Computed values

## klockmannite copper(II) selenide [P6_3/mmc, #194], under biaxial strain of -1.2% in the (0001) plane
DFT-PBEsol results
average DOS within approximately ±0.4 eV of the Fermi level: 0.290 states/eV per atom

## ZrSi5C3Ge3 [Pm]
revPBE results
average DOS within approximately ±0.4 eV of the Fermi level: 0.324 states/eV per atom

## Co5O8 [F-43m, #216]
DFT-r2SCAN results
remark: doubtful
average DOS within approximately ±0.4 eV of the Fermi level: 0.665 states/eV per atom
spin polarization around the Fermi energy: 32.28 %

## Al3B5As8 [Pm, #6]
r2SCAN+rVV10 results
average DOS within approximately ±0.4 eV of the Fermi level: 0.182 states/eV per atom

## VS2 [Pa-3], +1% biaxial strain in the (001) plane
DFT-PBEsol results
remark: doubtful
average DOS within approximately ±0.4 eV of the Fermi level: 0.926 states/eV per atom
spin polarization around the Fermi energy: 52.79 %

## Sb2Sr2CaCu2O8 [I4/mmm, #139]
DFT-r2SCAN results
remark: doubtful
average DOS within approximately ±0.4 eV of the Fermi level: 0.153 states/eV per atom

## ordered Ti0.5Zr0.5Mo2N3 [P3m1, #156]
DFT (LDA) results
average DOS within approximately ±0.4 eV of the Fermi level: 0.410 states/eV per atom

## Hf3NbO8 [Pmm2, #25]
DFT-PBEsol results
remark: doubtful
average DOS within approximately ±0.4 eV of the Fermi level: 0.309 states/eV per atom

## Ru11Rh [Amm2], -2.4% biaxial strain in the (010) plane
DFT-r2SCAN results
average DOS within approximately ±0.4 eV of the Fermi level: 0.771 states/eV per atom
mean in-plane stress σ_∥ (positive = tensile): -18.08 GPa

## RuCoNi2Si8 [Cmmm, #65], under biaxial strain of +0.75% in the (001) plane
DFT-PBE results
average DOS within approximately ±0.4 eV of the Fermi level: 0.283 states/eV per atom
total energy per atom referenced to zero strain: 0.956 meV atom⁻¹
mean in-plane stress σ_∥ (positive = tensile): 1.638 GPa

## Ta3NbC2 [Cm]
DFT-r2SCAN results
average DOS within approximately ±0.4 eV of the Fermi level: 0.271 states/eV per atom
ΔE relative to the P2/m configuration: -0.063 meV atom⁻¹

## CuCd3Zn2O6 [P3m1, #156]
DFT (LDA) results
average DOS within approximately ±0.4 eV of the Fermi level: 0.288 states/eV per atom
maximum local spin moment: 0.000 μB

## InB5N5P [P3m1]
DFT (LDA) results
average DOS within approximately ±0.4 eV of the Fermi level: 0.233 states/eV per atom

## Ge5Sn [P2/m, #10], under biaxial strain of +1.2% in the (001) plane
DFT-PBEsol results
average DOS within approximately ±0.4 eV of the Fermi level: 0.081 states/eV per atom
total energy per atom referenced to zero strain: 2.857 meV atom⁻¹
mean in-plane stress σ_∥ (positive = tensile): 1.591 GPa

## AgPAsI [Pmm2]
DFT-PBEsol results
average DOS within approximately ±0.4 eV of the Fermi level: 0.331 states/eV per atom

## ordered Sn0.25Si1.25Ge0.5C [P3m1, #156], -2.4% axial strain in the [1-100] direction
GFN1-xTB (tight binding) results
average DOS within approximately ±0.4 eV of the Fermi level: 0.149 states/eV per atom
total energy per atom referenced to zero strain: 5.364 meV atom⁻¹
σ (uniaxial, tension positive): -4.271 GPa

## ordered NiMo0.5W0.5Si4 [C222, #21]
PW91 results
average DOS within approximately ±0.4 eV of the Fermi level: 0.664 states/eV per atom

## Co3Ni2Si10 [C2/m, #12], -3% axial strain in the [100] direction
r2SCAN+rVV10 results
average DOS within approximately ±0.4 eV of the Fermi level: 0.202 states/eV per atom

## MnCuP [Pnma, #62], in the unit cell of MnNiP
DFT-PBEsol results
average DOS within approximately ±0.4 eV of the Fermi level: 0.504 states/eV per atom
spin polarization around the Fermi energy: -30.98 %
maximum local spin moment: 1.093 μB

## CaCr4S8 [R-3m, #166], ferromagnetic order
DFT-PBEsol results
remark: doubtful
average DOS within approximately ±0.4 eV of the Fermi level: 0.548 states/eV per atom
spin polarization around the Fermi energy: 94.27 %

## AlB6As7 [Fmm2, #42]
GFN1-xTB (tight binding) results
average DOS within approximately ±0.4 eV of the Fermi level: 0.061 states/eV per atom

## FeNi2Te4 [Fd-3m, #227]
DFT-PBEsol results
average DOS within approximately ±0.4 eV of the Fermi level: 0.609 states/eV per atom

## WCoGe [P-62m, #189], spin polarization neglected
MS2 results
average DOS within approximately ±0.4 eV of the Fermi level: 0.945 states/eV per atom

## Ge3Si8C [Cm, #8], -1.5% axial strain in the [100] direction
DFT-r2SCAN results
average DOS within approximately ±0.4 eV of the Fermi level: 0.058 states/eV per atom
total energy per atom referenced to zero strain: 1.239 meV atom⁻¹
σ (uniaxial, tension positive): -1.321 GPa